r2SCAN with semicore states predicts that an O atom (bonded to 1 Ga and 2 Zn at 1.84 to 1.97 Å) in low-density a-InGaZnO4 (ρ = 5.53 g/cm³) (sample 8, generated by quenching, no defect introduced) (remark: such values missed their lab check; a learned potential made the glass) has a quadrupole coupling C_Q of ¹⁷O of 5.44 MHz.